[r²SCAN] Nb3MoGa2C2 (P3m1): avg. Bader charge (Nb) = 1.27 e, avg. Bader charge (Mo) = 0.87 e, avg. Bader charge (Ga) = -0.58 e, avg. Bader charge (C) = -1.76 e
[r²SCAN] La2H5 (I41/amd): avg. Bader charge (La) = 1.72 e, avg. Bader charge (H) = -0.69 e